DFT results

Calculations on the (021) GeSiB5 surface (No. 5) with r2SCAN+rVV10 (remark: may be polar) yield a surface energy γ of 2.30 J/m². With r2SCAN+rVV10, we obtain for the (11-2) surface of CsMoOBr2F3 (C2/m) a surface energy γ of 0.16 J/m². Calculations on the (102) surface of Cd2Se3S (P21) with r2SCAN+rVV10 yield a surface energy γ of 0.52 J/m². With DFT-r2SCAN, we obtain for the (100) FePtSb6 surface (No. 12) (NM calculation) a surface energy γ of 0.88 J/m². Calculations on the (110) Hf2V2WO12 surface (No. 60) with DFT-r2SCAN (remark: perhaps lowered by a distortion) yield a surface energy γ of 0.84 J/m². Calculations on the (111) HfSnO4 surface (No. 47) with DFT-r2SCAN yield a surface energy γ of 1.66 J/m². Calculations on the (10-14) AgScTe2 surface (No. 166) with DFT-r2SCAN yield a surface energy γ of 0.17 J/m². With DFT-r2SCAN, we obtain for the (110) AgGaSi2As2P2 surface (No. 81) a surface energy γ of 0.88 J/m². With DFT-r2SCAN, we obtain for the (10-10) CaO surface (No. 194) a surface energy γ of 0.84 J/m². When CaO (Fm-3m) is measured, the mean surface energy is 1.31 J/m² (298 K, surface enthalpy). Calculations on the (22-1) Cs3TaSb8 surface (No. 5) with r2SCAN+rVV10 yield a surface energy γ of 0.25 J/m². Calculations on the (114) surface of RuAl3 (I4/mmm) with DFT-r2SCAN yield a surface energy γ of 0.99 J/m². Calculations on the (21-34) ordered PbSe0.5S0.5 surface (No. 166) with DFT-r2SCAN yield a surface energy γ of 0.27 J/m².